First-principles data

O vacancy near the amorphous-Al2O3/bixbyite-In2O3(001) interface, 7.2 Å into the bixbyite In2O3 from interface 2, total charge +1, reaction: H in the O vacancy → the vacancy + H on a nearby anion; r2SCAN + harmonic transition-state theory (remark: one path at one site in one model; may include a change elsewhere in the stack; an end point may not be fully relaxed; only H's modes are counted; no tunnelling; not checked against measurements); forward H/D kinetic isotope effect at 125 °C: 1.6; forward H/D kinetic isotope effect at 400 °C: 1.5; KIE (k_H/k_D) of the reverse reaction at 125 °C: 5.3; KIE (k_H/k_D) of the reverse reaction at 400 °C: 2.7
regular network O atom close to the interface of amorphous Al2O3 on amorphous InGaZn4O7, 1.0 Å into the amorphous InGaZn4O7 from interface 1, total charge +1, reaction: among the atoms of O-H, a step that breaks Zn-O and O-H and forms In-O and O-H; r2SCAN + harmonic transition-state theory (remark: one path at one site in one model; a more direct path may be much lower; only H's modes are counted; no tunnelling; not checked against measurements); forward H/D kinetic isotope effect at 125 °C: 3.8; forward H/D kinetic isotope effect at 400 °C: 2.3
regular gallium-oxygen bond near the interface of amorphous HfO2 on amorphous InGa3Zn2O8, 1.6 Å into the amorphous InGa3Zn2O8 from interface 2, total charge 0, reaction: among the atoms of Ga-O + H2, a step that breaks Ga-O, In-O, In-O, Hf-O, Hf-H and H-H and forms In-H, O-Hf and O-H; r2SCAN + harmonic transition-state theory (remark: one path at one site in one model; a more direct path may be much lower; the reactants have a lower arrangement; only H's modes are counted; no tunnelling; not checked against measurements); forward H/D kinetic isotope effect at 125 °C: 2.2; forward H/D kinetic isotope effect at 400 °C: 2.0
Ga dangling bond back-bonded to three As atoms near the HfO2/GaAs(110) interface, 1.0 Å into the GaAs from interface 2, the lower (110) face of GaAs against HfO2, total charge 0, reaction: Ga• + H2 → Ga-H + H; r2SCAN + harmonic transition-state theory (remark: one path at one site in one model; the released atom ends up bonded, not free; only H's modes are counted; no tunnelling; not checked against measurements); forward H/D kinetic isotope effect at 125 °C: 4.3; forward H/D kinetic isotope effect at 400 °C: 2.7; KIE (k_H/k_D) of the reverse reaction at 125 °C: 3.2; KIE (k_H/k_D) of the reverse reaction at 400 °C: 2.1
O vacancy near the SiO2/4H-SiC interface on the polar basal-plane faces, 5.2 Å into the amorphous SiO2 from interface 1, the Si face, (0001), of 4H-SiC against SiO2, total charge 0, reaction: Si-Si + HF → Si-F + H-Si; r2SCAN + harmonic transition-state theory (remark: one path at one site in one model; only H's modes are counted, with one too many at the saddle; no tunnelling; not checked against measurements); forward H/D kinetic isotope effect at 125 °C: 2.6; forward H/D kinetic isotope effect at 400 °C: 1.7; KIE (k_H/k_D) of the reverse reaction at 125 °C: 1.7; KIE (k_H/k_D) of the reverse reaction at 400 °C: 1.3
V_O near the a-HfO2/a-In3GaZn2O8 interface, 6.3 Å into the amorphous In3GaZn2O8 from interface 2, total charge +2, reaction: H in the O vacancy + H on a nearby anion → the vacancy + H2; r2SCAN + harmonic transition-state theory (remark: one path at one site in one model; only H's modes are counted, with one too many at the saddle; no tunnelling; not checked against measurements); forward H/D kinetic isotope effect at 125 °C: 1.9; forward H/D kinetic isotope effect at 400 °C: 1.3
vacant O site near the amorphous HfO2/monolayer WS2 interface, 1.1 Å into the amorphous HfO2 from interface 1, total charge +2, reaction: H in the O vacancy + H on a nearby anion → the vacancy + H2; r2SCAN+rVV10 + harmonic transition-state theory (remark: one path at one site in one model; may include a change elsewhere in the stack; the reactants have a lower arrangement; only H's modes are counted; no tunnelling; not checked against measurements); forward H/D kinetic isotope effect at 125 °C: 3.2; forward H/D kinetic isotope effect at 400 °C: 2.2
near-interface Ga dangling bond backed by three N, SiO2 on the polar faces of GaN, 0.7 Å into the GaN from interface 1, the Ga face, (0001), of GaN against SiO2, total charge 0, reaction: Ga• + NH3 → Ga-NH2 + H; r2SCAN + harmonic transition-state theory (remark: one path at one site in one model; the released atom ends up bonded, not free; only H's modes are counted, with one too many at the saddle; no tunnelling; not checked against measurements); forward H/D kinetic isotope effect at 125 °C: 3.6; forward H/D kinetic isotope effect at 400 °C: 1.9
Si DB with Si_2O backbonding near the interface of HfO2/SiO2/Si(001), 0.6 Å into the Si from interface 1, the upper (001) face of Si against SiO2, total charge 0, reaction: Si-H + HF → Si-F + H2; r2SCAN + harmonic transition-state theory (remark: one path at one site in one model; only H's modes are counted; no tunnelling; not checked against measurements); forward H/D kinetic isotope effect at 125 °C: 2.1; forward H/D kinetic isotope effect at 400 °C: 1.7; KIE (k_H/k_D) of the reverse reaction at 125 °C: 1.3; KIE (k_H/k_D) of the reverse reaction at 400 °C: 1.6
non-defective In–O linkage near the a-SiO2/a-InGaZnO4 heterointerface (model 2), 0.4 Å into the amorphous SiO2 from interface 1, total charge 0, reaction: among the atoms of In-O + H2, a step that breaks H-H and forms In-H and O-H; r2SCAN + harmonic transition-state theory (remark: one path at one site in one model; a more direct path may be much lower; only H's modes are counted; no tunnelling; not checked against measurements); forward H/D kinetic isotope effect at 125 °C: 2.2; forward H/D kinetic isotope effect at 400 °C: 2.1; KIE (k_H/k_D) of the reverse reaction at 125 °C: 4.0; KIE (k_H/k_D) of the reverse reaction at 400 °C: 2.5
an O vacancy near the interface of amorphous HfO2 on amorphous In2O3, 0.6 Å into the amorphous In2O3 from interface 1, total charge 0, reaction: the O vacancy + H2 → 2 H on its cations; r2SCAN + harmonic transition-state theory (remark: one path at one site in one model; only H's modes are counted; no tunnelling; not checked against measurements); forward H/D kinetic isotope effect at 125 °C: 4.8; forward H/D kinetic isotope effect at 400 °C: 2.9; KIE (k_H/k_D) of the reverse reaction at 125 °C: 2.0; KIE (k_H/k_D) of the reverse reaction at 400 °C: 1.6
regular Al-O bond near the interface of Al2O3 on Ga-terminated GaAs(001), 1.2 Å into the amorphous Al2O3 from interface 1, the upper cation-terminated (001) face of GaAs against Al2O3, total charge 0, reaction: Al-O + H2 → Al-H + H-O; r2SCAN + harmonic transition-state theory (remark: one path at one site in one model; only H's modes are counted, with one too many at the saddle; no tunnelling; not checked against measurements); forward H/D kinetic isotope effect at 125 °C: 0.8; forward H/D kinetic isotope effect at 400 °C: 1.0; KIE (k_H/k_D) of the reverse reaction at 125 °C: 1.4; KIE (k_H/k_D) of the reverse reaction at 400 °C: 1.1